First-principles data

With PBE, we obtain for Al3InZn2O8 (space group Cm, monoclinic) a mean distance from Al to its 5 nearest neighbours of 1.917 Å.
With PBEsol, we obtain for GaAl3O6 (space group Pm) a mean distance from Al to its 5 nearest neighbours of 1.936 Å.
Calculations on Ga2AlIn2Y3N8 (space group Cm, monoclinic) with PBEsol yield a mean distance from Al to its 5 nearest neighbours of 2.153 Å and a mean distance from Ga to its 5 nearest neighbours of 2.168 Å.